Simulation summary

Calculations on rubidium replacing cesium (Rb_Cs) in CsYbCl3 in R-3m, rhombohedral (1 in 7) with HSE06 hybrid DFT yield a theoretical widest gap near the Fermi level of 2.985 eV and a theoretical gap between filled and empty levels of 2.985 eV.
With r²SCAN+D3(BJ), we obtain for HfZrVS6 in R3, rhombohedral a density of states within about 0.2 eV of the Fermi level of 0.378 states/eV per atom, a spin polarisation near the Fermi level of 93.36 % and a largest spin moment on one atom of 1.178 μB.
Calculations on TiV5S6 in P-31m, trigonal with vdW-DF2 (remark: doubtful: the cell and its end members may not have kept one structure) yield an energy of mixing from TiS and VS in the P63/mmc structure of 0.846 meV/atom.
Calculations on Ge substituting for O (site 3 of 3) in CaV2O6 in C2/m (1 in 18) with PBEsol+SOC yield a net spin moment of the cell of 3.999 μB and a largest orbital moment on one atom, in size of 0.024 μB.
With DFT-LDA, we obtain for copper replacing zinc (Cu_Zn) (6-fold site) in NiZn2O4 in Imma, orthorhombic (1 in 8) (remark: doubtful: it includes the strain energy of another functional's geometry) a substitution energy of 1.76 eV.
Calculations on ordered Rb0.5K1.5CuAs in Pm, monoclinic with r2SCAN meta-GGA yield a lattice constant a of 6.177 Å, a lattice constant b of 5.908 Å and a lattice constant c of 6.539 Å.
With HSE06 hybrid DFT, we obtain for the (110) surface of Hf4MoPd in P4/mmm (9.4 Å film) (remark: doubtful: it includes the strain energy of another functional's geometry) a surface energy of 1.81 J/m2.
Calculations on Mn substituting for Nb in Nb2C in P-3m1 (1 in 18) with DFT (PBEsol) yield a density of states within about 0.4 eV of the Fermi level of 0.510 states/eV per atom, a spin polarisation near the Fermi level of -1.23 % and a largest spin moment on one atom of 1.386 μB.
With PET-MAD-S 1.6 (machine-learned potential), we obtain for LaOs2Ga2C in P4/mmm a volume of 16.2 Å³/atom.
With r2SCAN meta-GGA, we obtain for vanadium replacing iridium in rutile-type iridium oxide (1 in 8) (remark: doubtful) a net spin moment of the cell of 1.781 μB.
Calculations on a neutral tin-site vacancy (V_Sn) in SnSi2N4 in Cc, monoclinic (28-atom cell) with HSE12s yield a theoretical gap between filled and empty levels of 2.009 eV, a net spin moment of the cell of 4 μB and a largest spin moment on one atom of 0.620 μB.
With DFT (PBEsol), we obtain for hydrogen replacing oxygen (H_O) (4-fold site) in CaSc2MoO6 in R3, rhombohedral (1 in 24) a net spin moment of the cell of 9 μB.
Calculations on a neutral nickel self-interstitial (Ni_i) in Ra2IrNiO6 in Fm-3m, cubic (30-atom cell) with HSE06 hybrid DFT yield a theoretical widest gap near the Fermi level of 1.016 eV, a theoretical gap between filled and empty levels of 1.016 eV, a net spin moment of the cell of 13 μB and a largest spin moment on one atom of 1.783 μB.
With DFT (PBEsol), we obtain for cotunnite-type europium(II) chloride(010) (6.6 Å film) a surface energy of 0.27 J/m2.
With EV93, we obtain for a (11-20)-oriented film of LiCrSe2 (about 7 Å thick ({110} on the underlying cubic axes), with Cu for the outermost Li) an electron affinity of 4.36 eV.
Calculations on MgScSe2 in P-3m1, trigonal with AM05 yield a density of states within about 0.4 eV of the Fermi level of 0.365 states/eV per atom.
With r2SCAN meta-GGA, we obtain for the (100) surface of SrNi2Sb2 in P4/nmm (8.9 Å film) a work function of 3.89 eV.
Calculations on platinum replacing gold (Pt_Au) in L11-ordered AuCu (1 in 16) with r²SCAN+rVV10 yield a density of states within about 0.4 eV of the Fermi level of 0.291 states/eV per atom.
With DFT (PBEsol), we obtain for La6C2N in C2/m, monoclinic a lattice constant a of 17.29 Å, a lattice constant b of 3.648 Å, a lattice constant c of 7.945 Å, a density of 6.169 g/cm³, a mean distance to the nearest neighbour of 2.527 Å and a β of the conventional cell of 110.5 °.
With HSE06+D3(BJ), we obtain for phosphorus replacing sulfur (P_S) (site 4 of 4) in VSn3S4Te4 in P3m1, trigonal (1 in 12) (remark: doubtful) a substitution energy of 1.78 eV.
With DFT (PBEsol), we obtain for VGa4 in Im-3m, cubic a volume of 18.7 Å³/atom.
Calculations on neutral interstitial neon (Ne_i) in PtSe in P42/m, tetragonal (32-atom cell, Se-rich) with LAK (remark: doubtful: it includes the strain energy of another functional's geometry) yield a defect formation energy of 3.08 eV.
Calculations on HfNbCSn in P63mc, hexagonal with r2SCAN meta-GGA yield a lattice constant a of 3.261 Å, a lattice constant c of 14.31 Å, a density of 10.13 g/cm³, a mean distance to the nearest neighbour of 2.423 Å and a shortest distance between two atoms of 2.233 Å.
With DFT (PBEsol), we obtain for manganese replacing cobalt (Mn_Co) in B2 cobalt monosilicide (1 in 16) a density of states within about 0.4 eV of the Fermi level of 0.695 states/eV per atom, a spin polarisation near the Fermi level of -24.07 %, a net spin moment of the cell of 6.044 μB and a largest spin moment on one atom of 0.629 μB.
Calculations on TiCu2Al in Fm-3m with OFR2 yield a theoretical band gap of 0.00 eV.
Calculations on a neutral Zr vacancy in ZrTiSi2Se2 in P4mm (48-atom cell, from the pure elements) with MACE-MPA-0 (machine-learned potential) (remark: doubtful: it relaxed to a cell whose proportions differ from the given one's by over 8%) yield a defect formation energy of 4.04 eV.
Calculations on the (100) surface of CaPd2Zn2 in I4/mmm (6.1 Å film) with r²SCAN+D3(BJ)-ATM (remark: doubtful) yield a density of states within about 0.2 eV of the Fermi level of 0.372 states/eV per atom.
With DFT (PBEsol), we obtain for ordered GeS0.4Se0.4Te0.2 in Cm, monoclinic a lattice constant a of 13.41 Å, a lattice constant b of 3.919 Å and a lattice constant c of 9.543 Å.
With DFT (PBEsol), we obtain for YLu2Sc3Pd6 in Immm, orthorhombic a density of states within about 0.4 eV of the Fermi level of 0.661 states/eV per atom, a highest zone-centre vibration of the computed cell of 221.5 cm⁻¹ and an energy of mixing from YScPd2 and LuScPd2 in the Fm-3m structure of 0.472 meV/atom.
Calculations on niobium replacing tin (Nb_Sn) in chalcopyrite zinc tin arsenide (1 in 8) with r2SCAN meta-GGA yield a lattice constant a of 5.856 Å, a lattice constant c of 11.74 Å, a mean distance from the doped site to its 4 nearest neighbours of 2.522 Å and a change in volume per atom of -0.551 %.
Calculations on a neutral Se vacancy (site 7 of 8) in Ti2NbMoSe8 in Cm (24-atom cell) with r²SCAN+rVV10 yield a net spin moment of the cell of 0.001 μB.
Calculations on mercury replacing zinc (Hg_Zn) (site 3 of 3) in SrCa2Zn9 in C2/m, monoclinic (1 in 27) with DFT (PBEsol) yield a substitution energy of -0.25 eV.